{"compound": "rhombohedral Co3Ge2 (10-11)", "space_group": "R-3m", "system": "top layer CoGe, then Ge", "method": "r2SCAN", "surface energy [J/m2]": 1.40}
{"compound": "orthorhombic hafnia", "space_group": "Pca21", "system": "La_Hf-F_O complex", "method": "r2SCAN", "lowest energy found relative to the nearest pair (charge 0, 3.26 Å apart) [eV]": 0.31, "lowest energy found relative to the nearest pair (charge 0, 3.52 Å apart) [eV]": 0.17, "lowest energy found relative to the nearest pair (charge 0, 4.02 Å apart) [eV]": 0.18, "lowest energy found relative to the nearest pair (charge 0, 4.34 Å apart) [eV]": 0.04, "lowest energy found relative to the nearest pair (charge 0, 4.46 Å apart) [eV]": 0.17, "lowest energy found relative to the nearest pair (charge 0, 4.75 Å apart) [eV]": 0.16}